[r2SCAN] cerium thorium sulfide (CeThS4) (P4/mmm, no. 123): shear modulus = 27.9 GPa, Young's modulus = 75.5 GPa, Poisson ratio = 0.36, density = 5.72 g/cm³, hydrostatic bulk modulus = 87.2 GPa, universal anisotropy index = 1.7